Simulation summary

Crystal, Space group, Case, Functional, Remark, Result
Nb5C2N3, R-3m, -, DFT-PBE, doubtful, "near-Fermi-level density of states (DOS, window half-width ≈ 0.2 eV) 0.413 states/eV per atom"
NdS, Fm-3m, -2.4% uniaxial strain along [001], PBEsol+U, -, "near-Fermi-level density of states (DOS, window half-width ≈ 0.2 eV) 0.499 states/eV per atom; average band velocity magnitude at EF 7.231 10⁵ m/s; degree of spin polarisation around EF 22.10 %; max. atomic spin moment ms 2.935 μ_B; E(ε) − E(0) 10.31 meV/atom; axial stress under uniaxial loading (tensile positive) -6.319 GPa"